crystal  space group  method  remark  result  experimental value
Pt₄CuSb₃  Cmcm  r²SCAN+rVV10  -  total magnetic moment per atom 0.0 Bohr magnetons per atom  -
BaMn₂N₂  I4/mmm  DFT-r2SCAN  -  E(lowest non-FM order) − E(FM) -670 meV per magnetic atom  -
Mn₂BiSb  P6̄m2  DFT-r2SCAN  -  r2SCAN saturation magnetization μ_0M_s 0.98 T; magnetocrystalline anisotropy field from self-consistent r2SCAN calculations 6.2 T; upper bound on the magnetic energy product calculated self-consistently with r²SCAN 190 kJ/m³  -
Hg₂AuGaTe₄(101) slab  I4̄2m  r²SCAN+rVV10  perhaps lowered by a distortion  γ_surf 0.3 J m⁻²  -
MgMnFeS₃  P1  r²SCAN+rVV10  -  total magnetic moment per atom 0.0 Bohr magnetons per atom  -
γ-In₂Se₃  P6₁  r²SCAN+rVV10  -  formation enthalpy -0.7 eV per atom  In2Se3 (phase not stated): formation enthalpy = -82 kcal/mol (298 K)
TiVMn₂  Fm3̄m  DFT-r2SCAN  -  shear modulus of elasticity 55 GPa; Young's modulus 133 GPa  -
MgV₃Si₂O₈  Cmcm  r²SCAN+U  -  total magnetic moment per atom 0.0 Bohr magnetons per atom  -